zinc-blende GaAs in F-43m, Be on Ga's site next to Se on As's site, charge 0, atom: Se with 1 Be at 2.39 Å and 3 Ga at 2.55 Å, part of the defect
functional: DFT-r2SCAN
Bader charge of Se (ground state): -0.89 e